1. amorphous SiO2 with 4.1 Si-CH3 per nm², band of the C-H stretch of CH3 bonded to Si (one mode per cell), 1.5 nm² cell: PBEsol (remark: one small patch, and a learned potential made the glass) average interatomic distance in the bonds that stretch 1.091 angstrom
2. Si(110) covered with hydrogen except at the reacting site, band of the symmetric Si-Cl stretch of Cl bonded to Si (mixed with the Si-Si stretch of Si bonded to three Cl and Si; one mode per cell) at the reacting site after the step SiHCl3(g) → SiCl3* + H* (at two bonded surface atoms (bare Si and bare Si)), lateral cell size 1.3 nm²: PBEsol (remark: the product may have lower forms) average interatomic distance in the bonds that stretch 2.058 angstrom
3. β-Si3N4(0001) with 6.0 NH2 and 6.0 NH per nm², band of the N-H stretch of weakly hydrogen-bonded NH bonded to two Si (one mode per cell) at the reacting site after the step N-H* + MoF6 → N-MoF5* + HF, 1.5 nm² cell: rev-vdW-DF2 (remark: the product may have lower forms) average interatomic distance in the bonds that stretch 1.027 angstrom